At the r2SCAN level, an In atom (bonded to 5 O at 2.06 to 2.38 Å) in amorphous mixed oxide of indium, gallium and zinc in the atomic proportions 3:1:1 (defect-free, quenched sample 1) (remark: such values missed their lab check, which had only other elements; a learned potential made the glass) shows an indium-115 quadrupolar coupling C_Q of 220 MHz and an EFG tensor asymmetry of 0.86.
At the LAK on r²SCAN geometries level, an In atom (bonded to 5 O at 2.07 to 2.48 Å) in amorphous mixed oxide of indium, gallium and zinc in the atomic proportions 2:1:1 (defect-free, quenched sample 6) (remark: such values missed their lab check, which had only other elements; a learned potential made the glass; the sign means little, as η is near 1) shows an indium-115 quadrupolar coupling C_Q of 225 MHz.
At the HSE06 on r²SCAN geometries level, an In atom (bonded to 6 O; 3.73 Å from the defect) at an O vacancy holding one H (charge +1; as H on metal; the missing O was bonded to 2 In, 1 Ga and 1 Zn; nearest metals In at 2.0 Å, In at 2.2 Å, Zn at 2.5 Å, Ga at 2.8 Å and Zn at 3.6 Å) in amorphous mixed oxide of indium, gallium and zinc in the atomic proportions 5:1:3 (remark: such values missed their lab check, which had only other elements; a learned potential made the glass; the structure isn't a minimum in HSE06) shows an indium-115 quadrupolar coupling C_Q of 191 MHz.
At the LAK on r²SCAN geometries level, an In atom (bonded to 6 O; 3.62 Å from the defect) at an O vacancy holding one H (charge +1; as H on metal; the missing O was bonded to 4 In; nearest metals In at 2.1 Å, In at 2.2 Å, In at 2.6 Å, In at 3.0 Å and In at 3.5 Å) in amorphous In-Zn oxide (In:Zn = 2:1) (remark: such values missed their lab check, which had only other elements; a learned potential made the glass; the sign means little, as η is near 1) shows an indium-115 quadrupolar coupling C_Q of -55 MHz.
At the r2SCAN level, an In atom (bonded to 5 O; 3.78 Å from the defect) at interstitial H (charge +1; as a hydroxyl; nearest metals In at 2.6 Å, In at 2.7 Å, Zn at 2.7 Å, Zn at 2.8 Å and Zn at 3.0 Å) in amorphous In-Ga-Zn oxide (In:Ga:Zn = 2:1:2) (remark: such values missed their lab check, which had only other elements; a learned potential made the glass; the sign means little, as η is near 1) shows an indium-115 quadrupolar coupling C_Q of 248 MHz and an EFG tensor asymmetry of 0.95.
At the LAK on r²SCAN geometries level, an In atom (bonded to 4 O at 1.99 to 2.21 Å) in In-Zn-O in the amorphous phase (In:Zn at. ratio 1:1) (defect-free, quenched sample 1) (remark: such values missed their lab check, which had only other elements; a learned potential made the glass) shows an indium-115 quadrupolar coupling C_Q of -436 MHz.
According to HSE06 on r²SCAN geometries, an In atom (bonded to 5 O; 3.91 Å from the defect) at an O vacancy (charge 0; the missing O was bonded to 1 In, 2 Ga and 1 Zn; nearest metals Ga at 1.5 Å, Ga at 1.7 Å, Zn at 2.2 Å, In at 2.4 Å and Ga at 3.5 Å) in glassy InGaZnO₄ (remark: such values missed their lab check, which had only other elements; a learned potential made the glass) has an indium-115 quadrupolar coupling C_Q of 96 MHz.
According to HSE06 on r²SCAN geometries, an In atom (with a share of the trapped electrons; neighbours O at 2.14, 2.17 and 2.18 Å; nearest metal In at 3.07 Å; 1.49 Å from the defect) at an O vacancy (charge 0; the missing O was bonded to 4 In; nearest metals In at 1.5 Å, In at 2.1 Å, In at 2.2 Å, In at 2.6 Å and Zn at 3.7 Å) in amorphous mixed oxide of indium, gallium and zinc in the atomic proportions 5:1:6 (remark: such values missed their lab check, which had only other elements; a learned potential made the glass; the sign means little, as η is near 1) has an indium-115 quadrupolar coupling C_Q of -348 MHz and an EFG tensor asymmetry of 0.89.